Simulation summary

[DFT (r2SCAN)] N vacancy near the interface of SiO2 on Si3N4 (model 2), 2.2 Å deep in the a-Si3N4 layer measured from interface 2, bonded to 3 Si (remark: one site in one model; one charge is only metastable; the glass itself may hold the carrier; the defect moves or rebonds away from this site; the same calculation in HSE06 missed its lab check): -1/-3 trap level above the valence band edge of amorphous Si3N4 = 3.62 eV